First-principles data

indium gallium oxide (amorphous, 1 In per 2 Ga), O atom (bonded to 2 In and 1 Ga at 1.95 to 2.27 Å), no defects, quench #1 | LAK on r²SCAN geometries (remark: such values missed their lab check; a learned potential made the glass) | quadrupole coupling C_Q of ¹⁷O: 4.88 MHz
InGaZnO4 (amorphous), O atom (bonded to 1 In, 1 Ga and 1 Zn; 3.02 Å from the defect) at an O vacancy (charge 0; the missing O was bonded to 1 In and 3 Zn; nearest metals Zn at 1.7 Å, Zn at 1.9 Å, In at 2.0 Å, Zn at 2.5 Å and Ga at 3.5 Å) | HSE06 on r²SCAN geometries (remark: such values missed their lab check; a learned potential made the glass; it may ionize in a larger cell; the sign means little, as η is near 1) | quadrupole coupling C_Q of ¹⁷O: 5.40 MHz
Ga2O3 (amorphous), O atom (bonded to 3 Ga; 2.41 Å from the defect) at interstitial H (charge -1; as H on metal; nearest metals Ga at 1.6 Å, Ga at 2.3 Å, Ga at 2.6 Å, Ga at 2.7 Å and Ga at 3.1 Å) | LAK on r²SCAN geometries (remark: such values missed their lab check; a learned potential made the glass; usually not the lowest form at this charge; includes a lasting rearrangement of the glass) | quadrupole coupling C_Q of ¹⁷O: 6.11 MHz
amorphous In-Ga-Zn oxide (In:Ga:Zn = 2:2:1), O atom (bonded to 1 In and 2 Ga; 3.45 Å from the defect) at interstitial H (charge +1; as a hydroxyl; nearest metals Ga at 2.3 Å, Ga at 2.3 Å, Zn at 2.4 Å, Zn at 2.5 Å and In at 2.6 Å) | HSE06 on r²SCAN geometries (remark: such values missed their lab check; a learned potential made the glass; includes a lasting rearrangement of the glass) | quadrupole coupling C_Q of ¹⁷O: 5.95 MHz
amorphous mixed oxide of indium, gallium and zinc in the atomic proportions 1:1:2, O atom (bonded to 1 In, 1 Ga and 2 Zn at 2.06 to 2.14 Å), no defects, quench #3 | LAK on r²SCAN geometries (remark: such values missed their lab check; a learned potential made the glass) | quadrupole coupling C_Q of ¹⁷O: 1.55 MHz
amorphous mixed oxide of indium, gallium and zinc in the atomic proportions 1:4:1, O atom (bonded to 2 Ga and 1 Zn at 1.83 to 1.92 Å), no defects, quench #1 | r2SCAN (remark: such values missed their lab check; a learned potential made the glass) | quadrupole coupling C_Q of ¹⁷O: 4.84 MHz | field-gradient asymmetry η: 0.63
gallium zinc oxide (amorphous, 5 Ga per 1 Zn), O atom (bonded to 4 Ga at 1.89 to 2.11 Å), no defects, quench #2 | LAK on r²SCAN geometries (remark: such values missed their lab check; a learned potential made the glass) | quadrupole coupling C_Q of ¹⁷O: 2.67 MHz
indium gallium oxide (amorphous, 2 In per 1 Ga), O atom (bonded to 2 In and 1 Ga at 1.84 to 2.19 Å), no defects, quench #1 | HSE06 on r²SCAN geometries (remark: such values missed their lab check; a learned potential made the glass) | quadrupole coupling C_Q of ¹⁷O: 5.55 MHz
amorphous mixed oxide of indium, gallium and zinc in the atomic proportions 10:1:1, O atom (bonded to 4 In; 1.88 Å from the defect) at an O vacancy holding one H (charge -1; as H on metal; the missing O was bonded to 4 In; nearest metals In at 1.7 Å, In at 1.9 Å, In at 2.2 Å, In at 3.1 Å and In at 3.7 Å) | LAK on r²SCAN geometries (remark: such values missed their lab check; a learned potential made the glass; it may ionize in a larger cell; metals trap two of the electrons, and in HSE06 such forms are almost never as stable as charge +1) | quadrupole coupling C_Q of ¹⁷O: 2.30 MHz
indium zinc oxide (amorphous, 1 In per 1 Zn), O atom (bonded to 2 In and 2 Zn; 3.52 Å from the defect) at interstitial H (charge -1; as a hydroxyl; nearest metals Zn at 2.0 Å, In at 2.4 Å, In at 2.7 Å, In at 2.7 Å and In at 3.0 Å) | HSE06 on r²SCAN geometries (remark: such values missed their lab check; a learned potential made the glass; metals trap two of the electrons, and in HSE06 such forms are almost never as stable as charge +1) | quadrupole coupling C_Q of ¹⁷O: -2.05 MHz
indium gallium oxide (amorphous, 1 In per 1 Ga), O atom (bonded to 2 In and 1 Ga at 1.84 to 2.19 Å), no defects, quench #3 | HSE06 on r²SCAN geometries (remark: such values missed their lab check; a learned potential made the glass; the sign means little, as η is near 1) | quadrupole coupling C_Q of ¹⁷O: 5.35 MHz
amorphous mixed oxide of indium, gallium and zinc in the atomic proportions 1:3:6, O atom (bonded to 2 In and 2 Zn; 3.80 Å from the defect) at interstitial H (charge +1; as a hydroxyl; nearest metals Zn at 2.4 Å, Zn at 2.5 Å, Zn at 2.7 Å, Ga at 2.9 Å and In at 2.9 Å) | r2SCAN (remark: such values missed their lab check; a learned potential made the glass) | quadrupole coupling C_Q of ¹⁷O: 2.06 MHz | field-gradient asymmetry η: 0.89